DFT results

PBEsol ΔSCF on r²SCAN geometries predicts that Y on Hf's site next to interstitial Li in monoclinic HfO2 (P21/c) (charge 0, atom: Y with 7 O at 2.16 to 2.38 Å, part of the defect) (remark: such values missed their lab check, which had only other elements) has an Y 3d BE shift referenced to the yttrium-on-hafnium defect with charge -1 of 0.31 eV.

PBEsol ΔSCF on r²SCAN geometries gives N on the O site complexed with Y on the Hf site (N_O–Y_Hf) in HfZrO₄ (Pc) (polar orthorhombic phase, Hf and Zr in alternate (001) planes, charge +2, on the O site with 2 Zr at 2.04 to 2.16 Å and 1 Hf at 2.13 Å, atom: Y with 7 O at 2.14 to 2.98 Å, part of the defect) (remark: such values missed their lab check, which had only other elements) an Y 3d BE shift referenced to the yttrium-on-hafnium defect with charge -1 of 0.70 eV.